Computed values

ilmenite-type ZnSiO3 by DFT-LDA => energy relative to the Ibam phase -43.45 meV per atom
SiSe2 (P21/c) by PET-OMat-S (machine-learned potential) (remark: doubtful: it includes the strain energy of another functional's geometry) => energy relative to the Ibam phase -0.360 meV per atom
BeCl2 (beryllium chloride) (Fm-3m) by PET-OMAD-S+D3(BJ) (machine-learned potential) => energy relative to the Ibam phase 981.9 meV per atom
high-temperature clinoenstatite (MgSiO3) (C2/c) by LAK (remark: doubtful: it includes the strain energy of another functional's geometry) => energy relative to the Ibam phase -48.70 meV per atom